First-principles data

With r2SCAN, we obtain for Er2CoGe2 (C2/m) (remark: 4f levels left out) a theoretical energy gap of 0.00 eV.
Calculations on Ag2GaAlSe2S2 (C2) with HSE06 yield a theoretical energy gap of 2.28 eV.
Calculations on PrRhBr (P-3m1) with r2SCAN (remark: 4f levels left out) yield a theoretical energy gap of 0.00 eV.
Calculations on MgCdZn2S4 (I-4) with HSE06 yield a theoretical energy gap of 3.23 eV.